First-principles data

AlInSbBi (Pmm2) by PBE+D3 => density of states within about 0.4 eV of the Fermi level 0.274 states/eV per atom
Al$_{3}$InPAs$_{2}$Sb (Amm2) by PBEsol => density of states within about 0.4 eV of the Fermi level 0.364 states/eV per atom
RuNiSi (Pm), Al$_{\mathrm{Ni}}$ center (site 4 of 4), 1 out of 8 by PBEsol => density of states within about 0.4 eV of the Fermi level 0.677 states/eV per atom
RuSn$_{2}$ (I4/mcm), As$_{\mathrm{Sn}}$ center, with 6.25% arsenic by PBEsol => density of states within about 0.4 eV of the Fermi level 0.591 states/eV per atom
Ni$_{3}$Sn$_{2}$S$_{2}$ (R$\bar{3}$m) by RPBE (remark: doubtful) => density of states within about 0.4 eV of the Fermi level 0.517 states/eV per atom
PbSi$_{2}$Ge$_{3}$ (P3m1), biaxially strained by +0.75% in the (0001) plane ({111} in cubic notation) by PBE => density of states within about 0.4 eV of the Fermi level 0.144 states/eV per atom
CaCoAuAl$_{9}$ (P$\bar{6}$m2), Ga$_{\mathrm{Al}}$ center (10-fold site), 1 out of 18 by LDA => density of states within about 0.4 eV of the Fermi level 0.348 states/eV per atom
Sn2GeSi (Pmm2) by r²SCAN => density of states within about 0.4 eV of the Fermi level 0.065 states/eV per atom
HFeSe$_{2}$ (Pnnm), Mg$_{\mathrm{Fe}}$ center, +0.8% biaxial strain in the (001) plane (indexed on the ordered cell), 25% Mg doping by PW91 (remark: doubtful: the average over energy may be far from the value at the Fermi level itself, and can even change the other way) => density of states within about 0.4 eV of the Fermi level 0.514 states/eV per atom, spin polarisation near the Fermi level -38.57 %
Ta$_{3}$Nb$_{2}$N$_{5}$ (Amm2), S$_{\mathrm{N}}$ center (site 2 of 5), with 20% sulfur by PBEsol => density of states within about 0.4 eV of the Fermi level 0.235 states/eV per atom
Nb$_{2}$WMo (P2/m) by r²SCAN => density of states within about 0.4 eV of the Fermi level 0.661 states/eV per atom
HfZrN$_{2}$ (P$\bar{6}$m2), neutral Vac$_{\mathrm{N}}$ center, 36-atom supercell by r²SCAN => density of states within about 0.4 eV of the Fermi level 0.266 states/eV per atom
AuCdSb (F$\bar{4}$3m) by LDA (remark: doubtful) => density of states within about 0.4 eV of the Fermi level 0.350 states/eV per atom
NbTaSi$_{2}$ (Pmm2) by RPBE => density of states within about 0.4 eV of the Fermi level 0.395 states/eV per atom
nickel (Ni) (Fm$\bar{3}$m) by PBEsol => density of states within about 0.4 eV of the Fermi level 1.477 states/eV per atom, spin polarisation near the Fermi level -71.06 %, largest spin moment on one atom 0.708 μB; vs measured: ordered moment 0.6 μB (fcc, for Ni, 0 K, neutron diffraction)
Al13Os4 (P-1) by r²SCAN+rVV10 => density of states within about 0.4 eV of the Fermi level 0.233 states/eV per atom